{"compound": "thermal ALD of Ir on Ir(111) from Ir(CH2CHCH2)3, then N2H4", "system": "doses: 10 Pa for 2 s then 100 Pa for 10 s, with 5 s purges", "method": "a mean-field microkinetic model on rev-vdW-DF2 (worse than guessing on published processes)", "remark": "this model missed its lab check; the precursor already loosens a ligand as it lands; the model has no sink for the precursor's carbon, so any that stays limits growth; rests on which adsorbates are assumed to crowd each other; the precursor may go on decomposing, so the real window may end far lower; the film may be impure", "low-temperature edge of the ALD window for temperatures scanned from 50 to 400 °C [°C]": 350}
{"compound": "thermal ALD of Ru on Ru(0001) from Ru(PhEt)(chd), then O3, then H2", "system": "doses: 10 Pa for 2 s then 100 Pa for 10 s then 100 Pa for 10 s, with 5 s purges, PhEt: ethylbenzene, chd: 1,3-cyclohexadiene", "method": "a mean-field microkinetic model on rev-vdW-DF2 (worse than guessing on published processes)", "remark": "this model missed its lab check; the model has no sink for the precursor's carbon, so any that stays limits growth; rests on which adsorbates are assumed to crowd each other; the precursor may go on decomposing, so the real window may end far lower; the film may be impure", "low-temperature edge of the ALD window for temperatures scanned from 50 to 400 °C [°C]": 175}
{"compound": "thermal Rh ALD on Rh(111) using a Rh(EtCp)(CO)2/HI/H₂ pulse sequence", "system": "doses: 10 Pa for 2 s then 100 Pa for 10 s then 100 Pa for 10 s, with 5 s purges", "method": "a mean-field microkinetic model on rev-vdW-DF2 (worse than guessing on published processes)", "remark": "this model missed its lab check; the model has no sink for the precursor's carbon, so any that stays limits growth; the precursor may go on decomposing, so the real window may end far lower; the film may be impure; by-products leave only because the model's crowding weakens their binding; the window has gaps", "low-temperature edge of the ALD window for temperatures scanned from 50 to 400 °C [°C]": 125}
{"compound": "thermal ALD of Mo on Mo(321) from MoH2Cp2, then O3", "system": "doses: 10 Pa for 2 s then 100 Pa for 10 s, with 5 s purges", "method": "a mean-field microkinetic model on optB88-vdW//rev-vdW-DF2 (worse than guessing on published processes)", "remark": "this model missed its lab check; every site acts as a step edge in the model; the precursor already loosens a ligand as it lands; the model has no sink for the precursor's carbon, so any that stays limits growth; saturation is unsure, as dense layers rebuild the surface", "low-temperature edge of the ALD window for temperatures scanned from 50 to 400 °C [°C]": 300}